Calculated properties

With r2SCAN, we obtain for CuNi3 (C2/m) a lattice constant a of 8.214 Å, a lattice constant b of 2.469 Å and a lattice constant c of 4.294 Å.